In5N3As2 (space group C2) | PBEsol | energy of formation 0.04 eV/atom
Ni$_{5}$Sn (space group R32) | r2SCAN | lowest optical phonon at the zone centre (negative if imaginary) 111.9 cm⁻¹
InAlWO6 (space group P-31c) | LDA | calculated smallest direct gap 2.722 eV
WPt$_{8}$ (space group I4/mmm) | PBEsol (remark: without LO-TO splitting) | top optical phonon 185 cm-1
Zr$_{3}$AlC$_{2}$N$_{2}$ (space group P3m1) | r2SCAN | density of states within about 0.2 eV of the Fermi level 0.235 states/eV per atom
BeZn4Se3Te2 (space group Imm2), -0.5% uniaxial strain along [010] | HSE06 | calculated smallest direct gap 2.259 eV
MgHfSiO5 (space group Cc) | r2SCAN+D3(BJ) | static permittivity 10.6
Ti2TaNbCu8 (space group C2/m) | rVV10 | density of states within about 0.4 eV of the Fermi level 0.460 states/eV per atom